Si(001)/SiO$_{2}$ interface, model 2, Si dangling bond (backed by three Si, a centre of the Pb family) near the interface, depth in Si = 1.1 Å, relative to interface 1 by HSE06 hybrid DFT (remark: one site in one model; one charge is only metastable; this method failed its lab check) → transition level above valence band of Si (+1/0) -0.08 eV, transition level below conduction band of Si (+1/0) 1.21 eV, transition level above valence band of amorphous SiO2 (+1/0) 3.68 eV, transition level below conduction band of amorphous SiO2 (+1/0) 3.79 eV